First-principles data

Ag2AlSn in P4/mmm
functional: MACE-MPA-0 (machine-learned potential)
min. optical phonon freq. at Γ (imag. as negative): 32.44 cm-1

Mo2CuAl in I4/mmm
functional: GGA-PBEsol
min. optical phonon freq. at Γ (imag. as negative): 144.7 cm-1

TiTeHI in R3m, lattice parameters set to TiSeHI values
functional: rVV10
min. optical phonon freq. at Γ (imag. as negative): 95.16 cm-1

Co4Ti3Mn in Im-3m
functional: r²SCAN
min. optical phonon freq. at Γ (imag. as negative): 166.8 cm-1

Nb3Mn2Pd in P4/mmm
functional: GGA-PBEsol
min. optical phonon freq. at Γ (imag. as negative): 74.68 cm-1

Ga2Al3N5 in I4/mmm, +1.2% shear strain between [110] and [001]
functional: r²SCAN
min. optical phonon freq. at Γ (imag. as negative): 147.0 cm-1
isotropic average of the lattice thermal conductivity tensor at 300 K: 24.59 W/(m K)
κL perpendicular to c at 300 K: 26.99 W/(m K)
mean phonon thermal conductivity κph at 300 K, excluding phonon-isotope scattering: 24.75 W/(m K)

Bi2O2Se in I4/mmm, uniaxial strain ε = +1% along [001]
functional: r²SCAN
min. optical phonon freq. at Γ (imag. as negative): 13.30 cm-1

In4P2AsSb in P3m1
functional: SOGGA
min. optical phonon freq. at Γ (imag. as negative): 27.36 cm-1

Y2ScInO in P4/mmm
functional: SevenNet-l3i5 (machine-learned potential)
min. optical phonon freq. at Γ (imag. as negative): 48.88 cm-1

Nb4N5 in I4/m, +1.6% biaxial strain parallel to (001)
functional: r²SCAN
min. optical phonon freq. at Γ (imag. as negative): 98.23 cm-1

Cd6S3Se2Te in P31m
functional: PET-OMat-S (machine-learned potential)
min. optical phonon freq. at Γ (imag. as negative): 36.73 cm-1
isotropic average of the lattice thermal conductivity tensor at 300 K: 4.870 W/(m K)
κL perpendicular to c at 300 K: 4.771 W/(m K)
lattice thermal conductivity in the c direction at 300 K: 5.066 W/(m K)
mean phonon thermal conductivity κph at 300 K, excluding phonon-isotope scattering: 4.951 W/(m K)

InBi2O4Br in P4/mmm
functional: HSE
min. optical phonon freq. at Γ (imag. as negative): 28.45 cm-1

HfNb2N in P4/nmm
functional: PET-OMat-S (machine-learned potential)
min. optical phonon freq. at Γ (imag. as negative): 67.55 cm-1

Ti2MoC2Si in P-6m2
functional: GGA-PBEsol
min. optical phonon freq. at Γ (imag. as negative): 83.53 cm-1
basal-plane resistivity due to electron-phonon scattering at 300 K: 41.07 μΩ cm
c-axis electron-phonon resistivity at 300 K: 83.56 μΩ cm
λep: 0.922
electron mean free path at 300 K: 3.722 nm

Fe3Co4Ge2 in P-3m1
functional: PET-OMat-S (machine-learned potential)
min. optical phonon freq. at Γ (imag. as negative): 113.0 cm-1

Mg2CdO3 in P-3m1
functional: GGA-PBEsol
min. optical phonon freq. at Γ (imag. as negative): 127.0 cm-1
isotropic average of the lattice thermal conductivity tensor at 300 K: 9.355 W/(m K)
κL perpendicular to c at 300 K: 10.41 W/(m K)
mean phonon thermal conductivity κph at 300 K, excluding phonon-isotope scattering: 9.627 W/(m K)